Calculated properties

Compound; Case; Method; Remark; Bond-stretching force constant k between H and its nearest P neighbor [eV/Å²]; Bond-stretching force constant k between H and its nearest Ga neighbor [eV/Å²]; H–Ga stretching force constant for the 2nd to 4th nearest Ga atoms [eV/Å²]; H–P stretching force constant for the 2nd to 4th nearest P atoms [eV/Å²]
gallium monophosphide; H_i, defect charge of +1; HSE06; rough, as an atom is too loosely held to be harmonic; 18.7; 0.8; 0.1; 0.5